Calculated properties

According to r2SCAN, CuAu7Ga2Sb2 (I4/mmm) has a (ρλ)_max (worst transport axis) of 50.5 ×10⁻¹⁶ Ω m².

At the r2SCAN level, CaMgIn (P4/nmm) shows a (ρλ)_max (worst transport axis) of 64.4 ×10⁻¹⁶ Ω m².

At the r2SCAN level, LaZr5 (P-6m2, hexagonal) shows a (ρλ)_max (worst transport axis) of 27.2 ×10⁻¹⁶ Ω m².

According to r2SCAN, Ni2MnGe (P4/mmm, tetragonal) has a (ρλ)_max (worst transport axis) of 26.0 ×10⁻¹⁶ Ω m².

At the r2SCAN level, Co2MnS4 (Imma, orthorhombic) shows a (ρλ)_max (worst transport axis) of 45.8 ×10⁻¹⁶ Ω m² and a current spin polarisation P of 100 %.

According to r2SCAN, Ba3RhZn3 (C2/m, monoclinic) has a (ρλ)_max (worst transport axis) of 48.4 ×10⁻¹⁶ Ω m².

According to r2SCAN, LaFeGe (P4/nmm, tetragonal) has a (ρλ)_max (worst transport axis) of 41.4 ×10⁻¹⁶ Ω m².

According to r2SCAN, Sr4Pd2Ag5 (P2/m, monoclinic) has a (ρλ)_max (worst transport axis) of 26.3 ×10⁻¹⁶ Ω m².

According to r2SCAN+rVV10, Tl2MnNpTe4 (P2/m, monoclinic) has a (ρλ)_max (worst transport axis) of 344 ×10⁻¹⁶ Ω m² and a current spin polarisation P of 60 %.

At the r2SCAN level, La5Au2In (I4/mcm, tetragonal) shows a (ρλ)_max (worst transport axis) of 27.0 ×10⁻¹⁶ Ω m² and a current spin polarisation P of -11 %.

According to r2SCAN, HfTiPd4 (C2/m, monoclinic) has a (ρλ)_max (worst transport axis) of 19.8 ×10⁻¹⁶ Ω m².

At the r2SCAN level, Ca2Pt7AlAs3 (I-4m2, tetragonal) shows a (ρλ)_max (worst transport axis) of 99.0 ×10⁻¹⁶ Ω m².

At the r2SCAN level, Y2CuAg (P4/mmm, tetragonal) shows a (ρλ)_max (worst transport axis) of 15.1 ×10⁻¹⁶ Ω m².

At the r2SCAN level, CuAuAl (I4mm) shows a (ρλ)_max (worst transport axis) of 13.0 ×10⁻¹⁶ Ω m².

At the r2SCAN level, Sc6AsO12 (R-3, rhombohedral) shows a (ρλ)_max (worst transport axis) of 105 ×10⁻¹⁶ Ω m² and a current spin polarisation P of -100 %.

At the r2SCAN level, Sc3MnFe8 (R3m, rhombohedral) shows a (ρλ)_max (worst transport axis) of 15.5 ×10⁻¹⁶ Ω m² and a current spin polarisation P of 32 %.

According to r2SCAN, TmNi2Ge2 (I4/mmm) has a (ρλ)_max (worst transport axis) of 12.3 ×10⁻¹⁶ Ω m².

At the r2SCAN level, La4Au2N (I4/mmm) shows a (ρλ)_max (worst transport axis) of 77.9 ×10⁻¹⁶ Ω m².

According to r2SCAN, Pt2Ga (Pmma) has a (ρλ)_max (worst transport axis) of 78.6 ×10⁻¹⁶ Ω m².

According to r2SCAN, Ta3Mo2Ir (Cmmm) has a (ρλ)_max (worst transport axis) of 19.1 ×10⁻¹⁶ Ω m².

At the r2SCAN level, Sc5Pt2Au (Pbam, orthorhombic) shows a (ρλ)_max (worst transport axis) of 32.0 ×10⁻¹⁶ Ω m².

According to r2SCAN, NiIr2 (Immm) has a (ρλ)_max (worst transport axis) of 6.75 ×10⁻¹⁶ Ω m².

According to r2SCAN, TiCu5Sn2 (P4/mmm, tetragonal) has a (ρλ)_max (worst transport axis) of 21.4 ×10⁻¹⁶ Ω m².

According to r2SCAN, ScCoAl3 (Pnma, orthorhombic) has a (ρλ)_max (worst transport axis) of 38.5 ×10⁻¹⁶ Ω m².